Al1 N2 Ti4 in Cmcm, #63, neutral V_N
functional: r²SCAN
ΔM_tot per vacancy: 0.00 μB

B1 K1 Mg1 O3 in P213, #198
functional: HSE06
ΔHf: -2.51 eV per atom

Ta3W2 in I4/mmm, (001) surface
functional: r²SCAN
work function Φ: 3.96 eV

As1 In1 Te3 in Cmc21, #36
functional: r2SCAN+rVV10
exfoliation energy per unit area: 19.4 meV Å⁻²

Ru1 Tc1 in P-6m2, #187
functional: r²SCAN
shear modulus: 189 GPa
tensile modulus: 477 GPa

Y4SnN3 in P63/mmc
functional: r²SCAN
crystal elongation from the Wulff construction: 1.18
flatness of the crystal's equilibrium form: 1
largest {hkl} Wulff area fraction: 47 %
⟨γ⟩_Wulff: 1.489 J/m²
energy of formation of a 5 nm nanocrystal: -1.438 eV per atom
Wadell sphericity of the Wulff polyhedron: 0.94

Sc5Pb3 in P63/mcm
functional: r²SCAN
B0: 73 GPa

Ni5 V4 in I4/mmm, #139
functional: r²SCAN
net magnetization: 0.00 μ_B/atom

Co3 Zr7 (10-10) surface in P63mc, #186, no spin
functional: r²SCAN
surface energy: 1.75 J/m²

Li4V5O10 in P1, neutral O vacancy
functional: r2SCAN+U
ΔM_tot per vacancy: 2 μB

Ca2CdBi2 in Cmc21, elements: metals
functional: r2SCAN+rVV10
lowest E_f (antisite pair): 1.40 eV

Ga2 Mg1 N4 Si1 in Pmn21, #31
functional: HSE06
theoretical direct gap Eg^dir: 4.39 eV